Q: What does DFT (PBEsol) give for tetragonal ScBiFe2O6 (No. 123)?
A: The formation energy per atom is -1.56 eV per atom.

Q: What does DFT (PBEsol) give for Pd2GeSi (Pmn21) (+1.5% biaxial strain in the (001) plane)?
A: The cell volume per atom is 15.4 Å³/atom.